{"formula": "otherwise H-covered Ge(001)-2×1", "case": "reaction Si2H5* + H* → SiH2* + SiH4(g) (elimination from an adsorbed fragment; the group's SiH3 leaves with the other site's H, and its Si atom bonds to that site) at the two atoms of one dimer (Ge-Si2H5 and Ge-H), 2.56 nm² cell", "xc": "r²SCAN+rVV10", "remark": "not checked against measurements; a lower path may exist; a spin crossing wasn't calculated", "activation barrier [eV]": 2.25, "Ea,rev (from adsorbed products) [eV]": 1.30}
{"formula": "hydroxylated monoclinic HfO2(-111), with 2.3 terminal OH and 2.3 bridging OH per nm²", "case": "reaction O-H* + NiCp2 → O-Ni(C5H5)* + CpH (first ligand exchange), 1.31 nm² cell", "xc": "rev-vdW-DF2//r²SCAN+rVV10", "remark": "r2SCAN+rVV10 missed its lab check on barriers; a higher saddle may lie on the way; a spin crossing wasn't calculated; the saddle may be that of another motion", "Ea (relative to an intermediate) [eV]": 1.06, "energy of the transition state above the separated reactants [eV]": 0.35, "reverse barrier relative to an intermediate state [eV]": 1.33, "maximum uphill energy along the full pathway through desorption, from any state to any later one [eV]": 1.06}
{"formula": "fluorine-passivated Si(100)-2×1 surface with one fluorine atom on each dimer atom", "case": "etch step (*Si)2(*SiF)SiF + H2O(g) → (*Si)2SiF(OH) + *SiHF (H2O breaking the Si-Si dimer bond), 1.18 nm² surface cell", "xc": "rev-vdW-DF2//r²SCAN+rVV10", "remark": "r2SCAN+rVV10 missed its lab check on barriers", "E_act (adsorbed reactants → TS) [eV]": 1.15}
{"formula": "α-cristobalite SiO2(101) with 4.9 single silanols per nm²", "case": "reaction O-P(NMe2)2* + H2O → O-P(NMe2)(OH)* + HNMe2 (co-reactant's ligand exchange; following O-H* + P(NMe2)3 → O-P(NMe2)2* + HNMe2; the grafted P is bonded to one O of the surface), 1.63 nm² cell", "xc": "r²SCAN+rVV10", "remark": "this method missed its lab check on barriers; a higher saddle may lie on the way; a lower path may exist", "E_act (adsorbed reactants → TS) [eV]": 1.63, "ΔETS (vs. separated reactants) [eV]": 0.82, "activation barrier for the reverse reaction, starting from the adsorbed products [eV]": 1.67}
{"formula": "β-Si₃N₄(0001) slab with 6.0 NH₂ and 6.0 NH surface sites per nm²", "case": "reaction N-H* + N-Zr(C5H5)(NMe2)2* → (N)2Zr(C5H5)(NMe2)* + HNMe2 (later ligand exchange; following N-H* + ZrCp(NMe2)3 → N-Zr(C5H5)(NMe2)2* + HNMe2; the grafted Zr is bonded to one NH of the surface), 1.50 nm² supercell", "xc": "r²SCAN+rVV10", "remark": "this method missed its lab check on barriers; may be largely strain", "activation energy [eV]": 0.77, "activation barrier for the reverse reaction, starting from the adsorbed products [eV]": 0.82}